First-principles data

r2SCAN gives CsI6In2La [R3] ((0001)-plane biaxial strain: +1.6%, cell clamped out of plane) a mean nearest-neighbour (NN) spacing of 3.314 Å, a minimum first-shell distance around I of 3.177 Å and a longest I bond length in the first coordination shell of 3.846 Å.